At the r2SCAN+rVV10 level, Bi2SeSI2 (No. 6) shows a calculated band gap energy Eg of the free-standing monolayer of 1.99 eV, a calculated smallest direct gap of the isolated layer of 2.42 eV and a calculated Eg (monolayer, with SOC) of 1.13 eV.

At the r2SCAN+rVV10 level, dilute-limit Ir incorporation in Y5In2Bi2 (No. 64) (remark: it replaces In; with a chemical potential of -1.31 eV for the replaced atom) shows a heat of solution with respect to the pure elemental solute of -1.88 eV.

At the DFT-HSE06 level, the (11-2) surface of KCu2H3Se2O10 (No. 12) (terminated by a half layer of O over O (out of HO2), KSe (out of KCuHSe2O2), O (out of HO2), a half layer of O and Cu, from the bulk band edges) shows an EA of 4.33 eV.

According to r2SCAN+rVV10 on a learned potential's paths, interstitial lanthanum (La_i) diffusion in LaTe3 (No. 63) (path: the easiest that leads in all three directions) has a 3D migration barrier of 4.25 eV.

According to r2SCAN with HSE06 band edges, a vacancy on the lithium sublattice in Li5La5Si4N12 (No. 117) (site 8i at 0.12 0.29 0.14, in the growth that favours it most) (remark: further charges may be stable) has a charge-state 0 formation energy (EF at the VB maximum) of 1.96 eV and a charge-state -1 formation energy (EF at the VB maximum) of 2.52 eV.

At the DFT-r2SCAN level, the (100) surface of barite (BaSO4) (terminated by BaO over 3 O) shows an E − E_VBM of occupied surface states of 0.41 eV and a mean tensile surface stress (τ11 + τ22)/2 of 0.2 N/m.

According to r2SCAN with HSE06 band edges, Cl on O's site in Mg6ZrO8 (Fm-3m) (site 24e at 0.24 0 0) (remark: further charges may be stable; The perfect crystal gains by a distortion that a defect or a carrier set off in another calculation, so it is probably unstable at 0 K, and these numbers are for the undistorted form) has a trap level Et − Ev (+/0) of 4.54 eV and a trap depth Ec − Et (+/0) of 1.67 eV.

At the r2SCAN+rVV10 level, CuCrP2Se6 (No. 5) shows a net magnetization of 0.16 T.

According to DFT-r2SCAN, ZnBe3Te4 (No. 215) has a calculated E_gap of 2.26 eV.

According to DFT-r2SCAN, the (111) surface of Ni2FeO4 (No. 227) (terminated by a half layer of Ni over Fe) has a surface energy of 1.76 J/m^2.

According to DFT-r2SCAN, a neutral vacancy on the palladium sublattice in Pd2B (No. 58) (Pd-rich) has a defect formation energy (no ionic relaxation) of 2.33 eV and a variation of the total magnetic moment of 0.0 Bohr magnetons.

According to r2SCAN+rVV10 with HSE06 band edges, Cd vacancy in Mg2CdZnSe4 (I-42m) has a ZPL energy for electron capture by the -1 charge state of 1.09 eV, a relaxation energy E_rel (electron capture, initial charge -1) of 0.49 eV, an average phonon energy for electron capture in charge state -1 of 25 meV, a lower-bound Huang-Rhys factor for capture of an electron by the defect with charge -1 of 19.4, a classical barrier for nonradiative electron capture in the -1 charge state of 0.18 eV and a photoluminescence peak energy for radiative recombination of a conduction-band electron with the defect in charge state -1 of 0.60 eV.

At the r2SCAN with HSE06 band edges level, C on O's site in rock-salt BaO (Fm-3m) (remark: further charges may be stable) shows an E_ZPL (hole capture, initial charge +3) of 2.38 eV and a relaxation energy E_rel (hole capture, initial charge +3) of 2.34 eV.

According to r2SCAN with HSE06 band edges, substitutional nitrogen on the oxygen site in LiC2O2 (No. 12) (site 4h at 0 0.26 0.5) has a FWHM at 300 K of the luminescence from hole capture by a centre of charge -1 of 0.65 eV.

According to r2SCAN+U, the (001) surface of double perovskite Ca2NiWO6 (terminated by a half layer of Ca2O2 over 2 O, from the bulk band edges) has an EA of 1.03 eV.

According to r2SCAN with HSE06 band edges, a native oxygen interstitial in BaZnP2O7 (No. 2) (in the growth that favours it most) (remark: further charges may be stable) has a defect formation energy E^f for a mid-gap Fermi level of 2.61 eV.

At the DFT-r2SCAN level, the (110) surface of CaReO4Cl·2H2O (No. 63) (terminated by Ca over O, from the bulk band edges) shows an EA of 3.12 eV.

At the DFT-r2SCAN level, the (100) surface of Hf3Ge2 (No. 127) (terminated by a half layer of Hf over Ge) shows a vacuum work function of 3.74 eV.

At the r2SCAN with HSE06 band edges level, substitutional nitrogen on the oxygen site in PdSO4 (No. 15) (site 8f at 0.17 0.06 0.79, in the growth that favours it most) shows a defect formation energy E^f for a mid-gap Fermi level of 3.27 eV.

At the DD-RSH-CAM level, substitutional cerium on the gallium site in beta-Ga2O3 (site 4i at 0.34 0 0.19) (remark: further charges may be stable) shows a trap level Et − Ev (+/0) of 4.25 eV and a trap depth Ec − Et (+/0) of 1.48 eV.

At the r2SCAN+rVV10 level, a random substitutional alloy of Pb0.933Rh0.067Se (No. 225) shows an E_mix of 35.4 meV/atom, an interaction parameter Ω of 1.136 eV per shared site, a net magnetic spin moment μ_spin of 0.03 μ_B/atom, a density ρ of 8.23 g cm⁻³ and a volume expansion relative to Vegard's rule of 0.6 %.

At the DFT-HSE06 level, the (010) surface of V2Se9 (No. 15) (terminated by 3 Se over 2 Se, from the bulk band edges) shows an EA of 3.99 eV.

At the DFT-HSE06 level, F on Te's site in defect chalcopyrite ZnGa2Te4 (I-4) shows a trap level Et − Ev (+/-) of 1.06 eV and a trap depth Ec − Et (+/-) of 0.74 eV.

According to DFT-HSE06, substitutional nitrogen on the selenium site adjacent to substitutional oxygen on the selenium site in 2H-WSe2 (remark: shallow levels aren't counted) has a maximum stable charge of 0 e and a min. stable charge state of -1 e.